formula & symmetry & case & theory & work function Φ [eV] \\
\hline
YRh3C (110) surface & Pm-3m & - & r2SCAN & 3.77 \\
ScNiSi2 & Cmcm & (110) surface, no spin & r2SCAN & 3.73 \\
Li2Ti3Ag4Cd (001) surface & P4/mmm & differently terminated & r2SCAN & 3.96 \\
ZrCu2Cd (210) surface & Fm-3m & - & r2SCAN & 3.81 \\
WNiB2 & Pnma & (112) surface, no spin & r2SCAN & 5.13 \\
ThRu3C & Pm-3m & (111) surface & r2SCAN & 4.19 \\
MoNiB2 & Pnma & (210) surface, no spin & r2SCAN & 4.85 \\
Nb6SnBi (201) surface & Pm-3 & - & PBEsol & 4.09 \\
PrCu2Si2 (101) surface & I4/mmm & - & r2SCAN & 2.63 \\
LaCuGe2 (131) surface & Cmcm & - & r2SCAN & 3.79 \\